ordered In₀.₆Ga₀.₄P₀.₄As₀.₆ (R3m) / MACE-MPA-0+D3(BJ) (machine-learned potential) / modulus of rigidity (Hill average) 25.71 GPa / VRH Young's modulus 67.89 GPa / elastic stiffness constant C11 104.0 GPa / elastic stiffness constant C12 44.52 GPa / elastic stiffness constant C13 37.44 GPa / elastic stiffness constant C33 119.8 GPa
Ni₂Cu₅ (100) surface (C2/m), film 4.1 angstroms in thickness / r2SCAN / density of states N(E) averaged over approximately EF ± 0.2 eV 0.791 states/eV per atom
Al₂O₃ (R3̄), neutral Al monovacancy (site 3 of 3), 40-atom cell, Al-rich growth conditions / r2SCAN / ΔEf 11.80 eV
TaWMoN₃ (P3m1), neutral Ta monovacancy, 24-atom supercell, elemental reference states / PBEsol (remark: doubtful: it includes the strain energy of another functional's geometry) / ΔEf 1.33 eV